Calculated properties

According to rev-vdW-DF2, loss of one H from SiH₂OC(CF₃)(CHC(CF₃)(O))* to form SiHOC(CF₃)(CHC(CF₃)(O))* and H* on rhodium (100) (remark: not checked against measurements) has a reaction energy (each species adsorbed separately) of -0.96 eV.
At the RPBE//rev-vdW-DF2 level, the surface reaction Al(Me-amd)* ⟶ Al* + Me-amd* on a Co(0001) slab (Me-amd: N,N'-dimethylacetamidinate) (remark: this method puts whole depositions too far uphill) shows a reaction energy (each species adsorbed separately) of 1.79 eV.
According to RPBE//rev-vdW-DF2, CoCl₂* → CoCl* + Cl* on Co-precovered, Si-terminated CoSi₂(111) (5.4 Co/nm²) (supercell area of 1.12 nm²) (remark: this method puts whole depositions too far uphill) has a reaction energy (each species adsorbed separately) of 0.24 eV.
At the RPBE//r2SCAN+rVV10 level, the reaction GeH4 → GeH3* + H* (dissociative adsorption) on adsorbate-free Pt(111) (1.07 nm² supercell) (remark: not checked against measurements; its electronic state is in doubt; other bonds change too) shows a reaction energy (from the separated reactants to the product) of -1.63 eV.